DFT results

## C20H28I2O4 (P21/c)
rVV10 results
remark: without LO-TO splitting
ω_max(Γ): 3120 1/cm

## CaSc2O4 (#62), at 10 GPa
r2SCAN results
distance from O to its farthest first-shell neighbor: 2.383 Å
relative volume change: -5.649 %

## FeNi5 (#65)
PBEsol results
average DOS within approximately ±0.2 eV of the Fermi level: 0.969 states/eV per atom
spin polarization P close to the Fermi level: -67.11 %
highest spin moment of any atom: 2.764 Bohr magnetons

## Au2Cu2O3 (#141)
r2SCAN results
D_calc: 10.09 g/cm^3
average nearest-neighbour interatomic distance: 1.978 Å
cell parameter a: 5.971 Å
unit-cell parameter c: 10.51 Å
mean Au-site bond distance (CN = 2): 2.027 Å

## SrMgGa4 (#191)
r2SCAN results
cell parameter a: 4.527 Å
unit-cell parameter c: 7.215 Å
D_calc: 5.067 g/cm^3
average nearest-neighbour interatomic distance: 2.806 Å

## K2PdSe2 (Cmc21)
r2SCAN results
strong-absorption onset (α = 10 μm⁻¹): 2.000 eV
RI at 589 nm: 3.583
RI at 193 nm: 1.602
k (193 nm): 0.977

## Pt7Co (#225)
PET-OMat-S (machine-learned potential) results
formation energy: 0.0 eV/atom

## Pt4Cd2InGa (#123)
BEEF-vdW results
volume per atom: 17 Å³/atom

## Mn4CuC2As (#187)
BEEF-vdW results
formation energy: 0.0 eV/atom

## Hf7Co6 (R-3m)
r²SCAN+rVV10 results
volume per atom: 15 Å³/atom

## LaZnGeI (#166), (0001) biaxial strain, ε = +1.2%
HSE06+D3 results
calculated energy band gap: 1.1 eV

## Ru6Rh4CuNi (#156)
HSE06 results
average DOS within approximately ±0.4 eV of the Fermi level: 0.829 states/eV per atom